Simulation summary

* the reaction SiH* → H* + Si* on Ru(10-15): optB88-vdW//rev-vdW-DF2 (remark: the same calculation in rev-vdW-DF2 missed its lab check) activation barrier from the adsorbed reactant 0.02 eV